Calculated properties

We ran RPBE on near-interface Si dangling bond (back bonds: 2 Si, 1 O) in HfO2 on Si(001) (0.6 Å into the Si from interface 2, the lower (001) face of Si against HfO2, total charge 0, reaction: among the atoms of Si• + HF, a step that breaks Hf-F and O-Hf and forms Si-F) (remark: one path at one site in one model; the reactants have a lower arrangement; not checked against measurements) and found that its energy of the initial state with respect to the neutral dangling bond plus free HF is -0.02 eV.